formula  space group  system  theory  remark  result
Ti₂AlN  P6₃/mmc  silver substituting for nitrogen  r²SCAN  not checked against measurements  solution energy (against bulk Ag and N2) 10.23 eV
an α-In2Se3-type monolayer of Al2SeTe2 (Te-Al-Se-Al-Te from the bottom)  -  in a form with both metals fourfold, on its own relaxed lattice  GGA-PBEsol  not checked against measurements; the gap closes away from the polar form, so it's sensitive to the k-mesh  energy relative to the polar form 185.53 meV per 5-atom cell
amorphous In-Ga-Zn-O (In:Ga:Zn = 1:1:2)  -  In atom (neighbours O at 2.11, 2.16 and 2.18 Å; H at 2.05 Å; nearest metal Zn at 2.78 Å; 1.63 Å from the defect) with the most spin in its sphere at an O vacancy holding one H (charge 0; as H on metal; the missing O was bonded to 1 In, 1 Ga and 2 Zn; nearest metals In at 1.6 Å, Zn at 2.3 Å, Zn at 2.4 Å, Ga at 2.4 Å and Ga at 3.5 Å)  r²SCAN  not checked against measurements; a learned potential made the glass; this method's Ga and In couplings were 30 to 70% too small in two measured radicals; the isotropic part lacks core polarization; this form is never the stable one in HSE06  isotropic ¹¹⁵In hyperfine coupling 3788 MHz; principal ¹¹⁵In hyperfine value (smallest in size) 3715 MHz; principal ¹¹⁵In hyperfine value (middle in size) 3724 MHz; principal ¹¹⁵In hyperfine value (largest in size) 3926 MHz
aqueous species Sc(C₅H₇O₂)(OH)(H₂O)₃⁺  -  octahedral, singlet, ligand bound by 2 carbonyl O; ligand, in any protonation state: acetylacetonate  ωB97M-V/SMD//B3LYP-D4 with no outer waters  -  HOMO energy -9.066 eV; LUMO energy (may be a diffuse state) 0.397 eV; continuum solvation energy -340.5 kJ/mol; dipole moment (about the center of mass) 14.50 D
amorphous In-Zn-O with In:Zn = 1:5  -  O atom (bonded to 1 In and 3 Zn; 2.97 Å from the defect) at an O vacancy holding two H (charge +2; as one H on metal and a hydroxyl; the missing O was bonded to 4 Zn; nearest metals Zn at 1.9 Å, Zn at 2.0 Å, Zn at 2.2 Å, Zn at 2.4 Å and Zn at 2.7 Å)  LAK on r2SCAN geometries  such values missed their lab check; a learned potential made the glass; the sign means little, as η is near 1  quadrupole coupling C_Q of ¹⁷O 2.21 MHz
reaction TiCpCl3* → TiCpCl2* + Cl* on Al-terminated Al3Ti(110) precovered with 5.0 C2H5 per nm²  -  simulation cell of 1.4 nm² in the surface plane  RPBE//rev-vdW-DF2  the program warned about an electronic state; the layer rearranges into a higher form than its reference, and a lower one may exist; the reactant is unbound in this method, so this means little  activation barrier from the adsorbed reactant 1.31 eV
SnO₂ (amorphous)  -  reaction Sn-O + HCl → Sn-Cl + H-O of one molecule with one Sn-O bond, for one 1.97 Å bond taken because it yields a low product, in the glass alone before the molecule comes, the attacked Sn being bonded to 5 O and the leaving O to 2 Sn at an angle of 142° to that bond  r2SCAN+rVV10  a learned potential made the glass  Bader charge of the attacked Sn 2.50 e; Bader charge of the leaving O -1.26 e
hydroxylated hexagonal La2O3(0001), with 10.0 OH per nm²  -  band of the O-H stretch of weakly hydrogen-bonded OH bonded to two La (one mode per cell) at the reacting site before the step O-H* + MoO2Cl2 → O-MoO2Cl* + HCl, 1.2 nm² cell  rev-vdW-DF2  such values missed their lab check in r2SCAN+rVV10; one of several forms of this termination  harmonic wavenumber 3672 cm-1
amorphous In-Ga-Zn-O (In:Ga:Zn = 4:1:1)  -  O atom (bonded to 2 In and 1 Ga; 3.94 Å from the defect) at an O vacancy (charge +2; the missing O was bonded to 4 In; nearest metals In at 2.2 Å, In at 2.4 Å, In at 2.5 Å, In at 2.7 Å and In at 3.6 Å)  r²SCAN  such values missed their lab check; a learned potential made the glass  quadrupole coupling C_Q of ¹⁷O 5.77 MHz; field-gradient asymmetry η 0.46
AlN  -  Zr–Zn defect pair (Zr_Al–Zn_Al), q = +1, S = 1/2, approximate Cs symmetry  PBEsol on HSE06 geometries  -  net spin on all the Al atoms 0.02 electrons; net spin on all the N atoms 0.91 electrons; net spin on all the Zn atoms 0.06 electrons; net spin on all the Zr atoms 0.01 electrons
perovskite BaZrO3 with 1 Mg for Zr and 2 Ta for Zr in 8 formula units  -  lowest arrangement found, stress-free, space group P4/mmm, pseudocubic axes a ≤ b ≤ c  PBEsol on r2SCAN+rVV10 geometries  this method missed its lab check; its symmetry isn't settled  optical permittivity along a 4.88; optical permittivity along b 4.89; optical permittivity along c 4.89
beta-Ga₂O₃  -  Li–Ca defect pair (Li_Ga–Ca_Ga), ground-state configuration in each charge state  HSE  the supercell may bias an open shell's anisotropy; not checked against measurements  slope of the formation energy with tensile biaxial strain in the (001) plane (charge -2, Fermi level at the valence band top) -265 meV/%; slope of the formation energy with tensile strain under uniaxial stress along [100] (charge -2, Fermi level at the valence band top) -62 meV/%